Relaxed structures from a DFT study of gaseous Pt(CO)2(PMe3); name: dicarbonyl(trimethylphosphine)platinum

They can include metastable forms and fragments. An ion may have rearranged or come apart. Learned potentials proposed many of the starting structures.

The neutral form of Pt(CO)2(PMe3) (5 C, 9 H, 2 O, 1 P and 1 Pt atoms, singlet), relaxed in ωB97X-D3(BJ):
18
pbc="F F F"
Pt -1.045 1.738 -0.085
C -2.215 1.876 -1.602
O -2.908 1.946 -2.511
C -0.75 3.028 1.308
O -0.567 3.793 2.141
C 1.029 -0.608 1.59
P 0.143 -0.236 0.042
C -0.827 -1.756 -0.215
C 1.46 -0.384 -1.206
H 1.746 0.2 1.794
H 0.307 -0.637 2.419
H 1.563 -1.569 1.536
H -1.304 -1.715 -1.204
H -0.195 -2.656 -0.146
H -1.621 -1.812 0.544
H 1.997 -1.341 -1.11
H 1.018 -0.311 -2.209
H 2.171 0.445 -1.084

The cation of Pt(CO)2(PMe3) (5 C, 9 H, 2 O, 1 P and 1 Pt atoms, charge +1, doublet), relaxed in ωB97X-D3(BJ):
18
pbc="F F F"
Pt -1.106 1.814 -0.115
C -1.975 1.416 -1.822
O -2.418 1.083 -2.806
C -0.51 2.642 1.556
O -0.104 3.028 2.536
C 0.942 -0.369 1.597
P 0.093 -0.145 0.022
C -0.962 -1.591 -0.193
C 1.36 -0.225 -1.259
H 1.662 0.446 1.757
H 0.212 -0.373 2.419
H 1.484 -1.328 1.594
H -1.441 -1.566 -1.183
H -0.359 -2.508 -0.11
H -1.744 -1.601 0.58
H 1.919 -1.169 -1.173
H 0.893 -0.172 -2.253
H 2.055 0.62 -1.149

The anion of Pt(CO)2(PMe3) (5 C, 9 H, 2 O, 1 P and 1 Pt atoms, charge -1, doublet), relaxed in ωB97X-D3(BJ):
18
pbc="F F F"
Pt -1.089 1.769 -0.105
C -1.856 2.054 -1.815
O -2.303 2.179 -2.892
C -1.05 2.698 1.547
O -0.983 3.221 2.594
C 1.131 -0.429 1.491
P 0.089 -0.145 0.007
C -0.834 -1.735 -0.03
C 1.322 -0.485 -1.312
H 1.859 0.392 1.569
H 0.486 -0.388 2.382
H 1.662 -1.396 1.46
H -1.423 -1.773 -0.959
H -0.169 -2.615 0.026
H -1.541 -1.748 0.813
H 1.838 -1.452 -1.173
H 0.803 -0.478 -2.282
H 2.059 0.331 -1.32

The neutral form of Pt(CO)(PMe3) (4 C, 9 H, 1 O, 1 P and 1 Pt atoms, singlet), relaxed in ωB97X-D3(BJ):
16
pbc="F F F"
Pt -1.414 0.718 1.549
C -2.618 1.341 2.845
O -3.354 1.725 3.631
C 0.855 1.279 -1.022
P 0.049 -0.028 -0.048
C 1.449 -1.006 0.575
C -0.679 -1.106 -1.319
H 1.413 1.941 -0.344
H 0.085 1.879 -1.527
H 1.542 0.855 -1.771
H 2.022 -0.401 1.292
H 2.11 -1.328 -0.245
H 1.065 -1.889 1.106
H -1.115 -1.991 -0.835
H -1.487 -0.565 -1.831
H 0.076 -1.424 -2.055

The cation of Pt(CO)(PMe3) (4 C, 9 H, 1 O, 1 P and 1 Pt atoms, charge +1, doublet), relaxed in ωB97X-D3(BJ):
16
pbc="F F F"
Pt -1.385 0.68 1.493
C -2.674 1.319 2.876
O -3.4 1.682 3.654
C 0.838 1.314 -1.033
P 0.105 -0.054 -0.112
C 1.475 -0.988 0.602
C -0.678 -1.134 -1.327
H 1.38 1.98 -0.346
H 0.049 1.89 -1.538
H 1.54 0.927 -1.787
H 2.026 -0.357 1.315
H 2.161 -1.317 -0.193
H 1.089 -1.87 1.133
H -1.097 -2.019 -0.826
H -1.491 -0.596 -1.837
H 0.062 -1.459 -2.074
